Formula, Symmetry, Functional, Re(ε) at 633 nm, Dielectric loss factor ε″ at 633 nm wavelength
tetragonal Hf2Ni2Rh4C, "I4/mmm, #139", DFT-r2SCAN, 14, 32
tetragonal AgIn3, "P4/mmm, #123", DFT-r2SCAN, -38, 17
BaZn2Ga, Amm2, DFT-r2SCAN, -0.21, 19
LaY2Pd4Ga2, C2/m, DFT-r2SCAN, -6.0, 11
orthorhombic Y3PdPt2InSn2, "Amm2, #38", DFT-r2SCAN, 3.7, 21
orthorhombic BaRu2Si2, "Fddd, #70", DFT-r2SCAN, 8.0, 14
monoclinic Ca2PaRh2, "C2/c, #15", DFT-r2SCAN, 0.93, 16
tetragonal Pd2ZrAl, "P4/mmm, #123", DFT-r2SCAN, -7.7, 12
Ni2CuZn9, P-1, DFT-r2SCAN, 0.45, 21
tetragonal CaPd2Al2, "P4/nmm, #129", DFT-r2SCAN, -13, 8.5
NiPt4Zn5, P4/mmm, DFT-r2SCAN, -6.2, 16
tetragonal La2Ir4GaP3, "P-4m2, #115", DFT-r2SCAN, 3.7, 16
cubic LiLuCuAl, "F-43m, #216", DFT-r2SCAN, 4.7, 18
orthorhombic NbV3Mn4, "Pmmm, #47", DFT-r2SCAN, 6.7, 19
monoclinic CuAuSi2, "P2/m, #10", DFT-r2SCAN, 4.5, 15
Y2Ru3Al, P63/mmc, DFT-r2SCAN, -2.8, 21
orthorhombic Li2Pr2Ge3, "Cmcm, #63", DFT-r2SCAN, 10, 19
tetragonal Y3TiPt12, "P4/mmm, #123", DFT-r2SCAN, 13, 32
SiBiP, Pc, r2SCAN+rVV10, 9.8, 4.1
rhombohedral La6CoRhPt2, "R3, #146", DFT-r2SCAN, -2.6, 17
cubic VCrFe6, "Pm-3, #200", DFT-r2SCAN, 3.6, 37
tetragonal Zr4CuZn, "I422, #97", DFT-r2SCAN, -8.9, 20
Sr2Ag3Sn, Pmc21, DFT-r2SCAN, -3.6, 18
hexagonal Y5Ge3C, "P63/mcm, #193", DFT-r2SCAN, 7.2, 13